crystal	symmetry	case	functional	result
ordered Sn0.5Si0.5O2	P21, monoclinic	biaxial ε∥ = -0.8%, (100) plane	MACE-MPA-0 (machine-learned potential)	volume 18 Å³ per atom
O5TiW	Amm2, orthorhombic	-	BLYP	energy of formation -2.7 eV per atom
PtSe4Sn	P-3m1, trigonal	biaxial ε∥ = -1.5%, (0001) plane	rVV10	volume 24 Å³ per atom
CdHg4InSr2	R-3m, rhombohedral	-	PET-MAD-S 1.6 (machine-learned potential)	lowest optical phonon at the zone centre (negative if imaginary) 27.78 cm⁻¹
ordered Ge0.5Si0.5O2	Cmmm, orthorhombic	at the lattice parameters of SnSiO4	PBE0	calculated smallest direct gap 3.297 eV
CrNaP2S7	C2, monoclinic	-	LAK	largest spin moment on one atom 2.960 μB
HfVSiGe	Pmm2	+1.2% biaxial strain in the (001) plane	GGA-PBE	volume 17 Å³ per atom
MnFePtNi	Pmm2	-	GGA-PBE	energy of formation -0.1 eV per atom
MoTi2C2Si	P-6m2	-	AM05	energy of formation -0.7 eV per atom
YSc2InN4	I4/mmm	-	HSE	calculated smallest direct gap 1.748 eV
2H-copper indium oxide	P63/mmc, hexagonal	biaxial ε∥ = -3.6%, (0001) plane	GGA-PBEsol	lattice constant a 3.181 Å; lattice constant c 11.85 Å; density 6.729 g/cm³; mean distance to the nearest neighbour 1.920 Å; strain normal to the (0001) plane 2.337 %
LiNbO3-type zinc metagermanate	-	biaxial ε∥ = +2%, (10-10) plane	GGA-PBE	volume 10 Å³ per atom